Simulation summary

PBEsol run on wurtzite-phase Al0.67Sc0.33N in which 4.17% of the anions are replaced by carbon and 4.17% by oxygen, zero stress, one Al32Sc16C2N44O2 SQS supercell, coherent switching path through the planar layered-hexagonal structure (remark: the same calculation in r2SCAN+rVV10 missed its lab check; real films switch at far lower fields) finished: intrinsic Ec from the steepest slope of the path (forward) = 9.3 MV/cm, theoretical intrinsic coercivity from the steepest slope of the polarization-reversal path, backward = 5.8 MV/cm
ωB97M-V/SMD//B3LYP-D4 with no outer waters run on [Cu(NO3)3]2− in water, distorted trigonal planar, singlet, ligand bound by 3 O; ligand, in any protonation state: nitrate finished: partial charge on Cu from IAO population analysis = 0.73 e, mean IAO group charge of a coordinated NO3 unit = -0.91 e
HSE06 ΔSCF on r²SCAN+rVV10 geometries run on hydroxylated m-HfO2(-111) slab with 2.3 singly coordinated and 2.3 bridge-bonded OH groups per nm² of surface, C atom (bonded to 3 H and O; C-O 1.43 Å; one of 3 alike) of intact adsorbed Ti(OMe)4, coverage 0.76 × 10¹⁴ cm⁻² (remark: its lab check passed, but had no case like this; a bond of the surface opens) finished: C 1s binding energy (referenced to the vacuum level of the adsorbate-free surface, calibrated to one measured line) = 291.89 eV
r2SCAN run on Ru (P63/mmc), Si-Cl pair (Si on Ru's site and Cl off-centre on a vacant Ru site), 96-site supercell, 3.21 Å apart, on lattice sites 2.71 Å apart, sharing no host neighbours, Cl beside 4 Ru (remark: this method missed its lab check on indium's pairs in Cu and Ag; may include binding to the vacancy beside Cl; the interaction reaches far, so further shells and periodic images may matter) finished: E_bind (> 0 attractive, < 0 repulsive) = 0.212 eV
optB88-vdW//rev-vdW-DF2 run on elementary step MoO(OH)I2* + * → MoO2I2* + H* on Mo(111) (remark: the same calculation in rev-vdW-DF2 missed its lab check) finished: forward barrier Ea,fwd, referenced to the adsorbed reactant = 1.23 eV
r²SCAN+rVV10 run on reconstructed (101) surface of α-cristobalite SiO2 with NH2, with 2.5 HCl per nm² adsorbed, 1.63 nm² supercell (remark: the surface is metastable, as it has a lower form) finished: broken back-bond count per simulation cell = 0
LAK on r²SCAN geometries run on amorphous oxide of In and Zn in the atomic ratio 1:2, H atom (neighbours Zn at 1.63 Å (which has 3 O), Zn at 1.75 Å (3 O); nearest O at 2.62 and 2.75 Å) at an O vacancy holding one H (charge 0; as H on metal; the missing O was bonded to 1 In and 3 Zn; nearest metals Zn at 2.0 Å, Zn at 2.3 Å, Zn at 2.3 Å, In at 2.4 Å and Zn at 2.7 Å) (remark: a learned potential made the glass; it may ionize in a larger cell; this form is never the stable one in HSE06) finished: site-projected s spin magnetisation (PAW sphere) = 0.007 electrons
PBEsol on HSE06 geometries run on 4H-SiC, F_{i}–Ga_{Si} pair, 4H polytype, charge -1, spin 1/2, on the hexagonal site of Si, about C1 symmetry, nucleus: Si with 4 C at 1.83 to 1.89 Å, 1.83 Å from the atom with the most spin, mean of 2 alike (remark: this charge is never the stable one) finished: ∫(ρ↑ − ρ↓) dV over the atom's Voronoi cell = 0.015 electrons